An O atom (bonded to 2 In, 1 Ga and 1 Zn; 2.50 Å from the defect) at an O vacancy holding two H (charge +2; as one H on metal and a hydroxyl; the missing O was bonded to 2 In, 1 Ga and 1 Zn; nearest metals Ga at 2.0 Å, In at 2.2 Å, Zn at 2.5 Å, In at 2.5 Å and Zn at 3.2 Å) in amorphous InGaZnO4 was studied in DFT (r2SCAN) (remark: such values missed their lab check; a learned potential made the glass), where its quadrupole coupling C_Q of ¹⁷O equals -2.33 MHz and its field-gradient asymmetry η equals 0.75.